DFT results

We ran DFT (LDA) on IrPd₃Ge₄ in Pm and found that its near-Fermi-level density of states (DOS, window half-width ≈ 0.2 eV) is 0.271 states/eV per atom.
We ran r2SCAN+rVV10 on SnGeSe2 in Pm (+1.5% uniaxial strain along [010]) and found that its calculated band-gap energy is 0.97 eV.
We ran hybrid DFT (HSE06) on UCr₂ in Fd3̄m (remark: doubtful: the cell is unstable against strain in DFT) and found that its elastic stiffness c11 is 136.5 GPa, its elastic stiffness c12 is 243.6 GPa and its elastic stiffness c44 is -97.85 GPa.
When Sr3Bi2Se4Te2 in R-3m (on the lattice of Sr3Bi2S4Te2) is calculated with HSE06+D3(BJ), the compression modulus is 67 GPa.
When β-tellurium trioxide (under uniaxial strain of -0.8% in the [0001] direction) is calculated with DFT (r2SCAN), the hole effective mass (harmonic mean over directions) is 3.080 m₀, the strain-induced change in total energy is 0.500 meV/atom and the axial stress under uniaxial loading (tensile positive) is -1.717 GPa.
We ran DFT (r2SCAN) on In₂Al₅Sb₆As in R3m and found that its calculated band-gap energy is 0.28 eV.
When ordered W₁.₅Mo₁.₅Pt in P4̄m2 ((001) plane strained biaxially by +1.2%) is calculated with PET-OMat-S (machine-learned potential), the strain-induced change in total energy is 2.701 meV/atom and the average in-plane stress (tensile positive) is 2.220 GPa.
When Pd₇Cu in I4/mmm is calculated with DFT (r2SCAN), the near-Fermi-level density of states (DOS, window half-width ≈ 0.2 eV) is 1.431 states/eV per atom, the isotropic shear modulus μ (Hill approximation) is 50.76 GPa, the VRH Young's modulus is 139.4 GPa, the elastic stiffness c11 is 221.8 GPa, the elastic stiffness c12 is 163.3 GPa and the elastic stiffness c13 is 162.4 GPa.
When Ga₇P₂Bi₂Sb₃ in R3m (under an applied pressure of 4 GPa) is calculated with optPBE-vdW, the calculated band-gap energy is 0.00 eV.
When Sn2Se3 in R-3 is calculated with DFT-PBEsol, the calculated band-gap energy is 0.00 eV.
When ZnBH₅ in C2/c is calculated with SevenNet-l3i5 (machine-learned potential) (remark: doubtful: it relaxed to a cell whose proportions differ from the given one's by over 8%), the enthalpy of formation is 0.05 eV per atom.
When SrPbTeO₆ in P312 is calculated with mTASK, the conduction-band effective mass is 0.63 m₀.
We ran DFT (r2SCAN) on Cd₂BiPS₆ in Cmc2₁ and found that its hole effective mass (harmonic mean over directions) is 0.888 m₀.
When K₂ScTlCl₆ in R3 (R3 chemical order, 20% hetero-pairs) is calculated with PET-OMat-S (machine-learned potential), the E_rel (reference: R3 ordering, 100% unlike pairs) is -0.903 meV/atom.
When NbIrCoCu in F-43m is calculated with DFT (r2SCAN), the compression modulus is 247 GPa.
We ran hybrid DFT (HSE06) on Ti3HfC4 in Cmmm (-2% biaxial strain in the (001) plane) and found that its near-Fermi-level density of states (DOS, window half-width ≈ 0.2 eV) is 0.097 states/eV per atom.